DFT results

Q: What does LDA give for tetragonal ZrO$_{2}$:Sc,Ta (P42/nmc, 12.5% Sc and 12.5% Ta relative to all cations) (fully relaxed, single Zr$_{24}$Sc$_{4}$Ta$_{4}$O$_{64}$ SQS) (remark: not checked against measurements)?
A: The average high-frequency dielectric constant ε$_{∞}$ is 5.61.